DFT results

B3LYP-D4/C-PCM with no outer waters run on aqueous [Ge(C7H4O3)(OH)4]²⁻, octahedral, singlet, ligand bound by 1 carboxyl O and 1 phenolic O; ligand, in any protonation state: salicylate finished: Ge–O(phenolic) bond length = 1.958 Å, bond length r(Ge–O) to the ligand's carboxyl group = 1.977 Å, shortest Ge–O(hydroxide) distance = 1.880 Å, length of the longest germanium–hydroxide bond = 1.899 Å